{"formula": "gas-phase reaction BCl2(SMe) → BCl2 + SMe", "xc": "r²SCAN-D4//PBE0-D3(BJ)", "remark": "not checked against measurements", "BDE_298 [kJ/mol]": 410.7}